Calculated properties

According to r²SCAN+rVV10, W on Mg's site in MgZnSe2 (P-4m2) (an ordered alloy) (remark: this charge state isn't settled) has a nearest-neighbour W–Se distance, charge state 0 of 2.50 Å, a Δr(W) from the lattice site, q = 0 of 0.17 Å, a nearest-neighbour W–Se distance, charge state -1 of 2.51 Å and a Δr(W) from the lattice site, q = -1 of 0.54 Å.
At the DD-RSH-CAM level, W_{i} in rock-salt PbSe (remark: this charge state isn't settled) shows a nearest-neighbour W–Se distance, charge state +4 of 2.46 Å and a nearest-neighbour W–Se distance, charge state +3 of 2.45 Å.